{"formula": "NbSi2", "sg": "P6222", "case": "Mg migration by the interstitial mechanism", "xc": "r²SCAN", "net Bader charge of the Mg atom in the transition state [e]": 1.54, "magnetic moment of Mg at the transition state [μB]": 0, "relaxation volume at the saddle point [Å3]": 21.5, "shortest Mg–Si separation in the transition-state geometry [angstrom]": 2.36, "shortest Mg–Nb separation in the transition-state geometry [angstrom]": 2.58}
{"formula": "non-crystalline In-Zn oxide of metal composition In:Zn = 1:2", "case": "O atom (bonded to 3 In and 1 Zn; 3.17 Å from the defect) at an O vacancy (charge 0; the missing O was bonded to 2 In and 2 Zn; nearest metals In at 1.5 Å, Zn at 1.9 Å, Zn at 2.4 Å, In at 2.5 Å and Zn at 2.9 Å)", "xc": "r²SCAN", "remark": "such values missed their lab check; a learned potential made the glass; includes a lasting rearrangement of the glass", "¹⁷O quadrupolar coupling constant C_Q [MHz]": -3.62, "asymmetry parameter η of the electric field gradient tensor": 0.49}
{"formula": "V2N", "sg": "P-31m", "case": "Re diffusion by exchange with a vacancy, substitutional on the V site, paired with a V vacancy, chemical potentials limited by the elemental phases or spontaneous vacancy formation, competing compounds neglected", "xc": "RPBE on r2SCAN geometries", "remark": "the same calculation in r2SCAN missed its lab check; diffusion in real samples may be far faster", "Q with thermal equilibrium vacancies (V-rich limit) [eV]": 5.36, "Q with thermal equilibrium vacancies (N-rich limit) [eV]": 4.09}
{"formula": "Mo", "sg": "Im-3m", "case": "ordered substitutional alloy with Sb occupying 1/16 of the Mo sites, Mo15Sb cell in Pm-3m, no net charge, uniaxial-stress tension in [100], other stress components zero", "xc": "r²SCAN", "elastic strain energy per atom under a tensile strain of 1% [meV/atom]": 1.5, "elastic strain energy per atom under a tensile strain of 2.5% [meV/atom]": 9.5, "elastic strain energy per atom under a tensile strain of 5% [meV/atom]": 35.8, "elastic strain energy per atom under a tensile strain of 7.5% [meV/atom]": 75.2, "elastic strain energy per atom under a tensile strain of 10% [meV/atom]": 124.0, "elastic strain energy per atom under a tensile strain of 12.5% [meV/atom]": 177.9}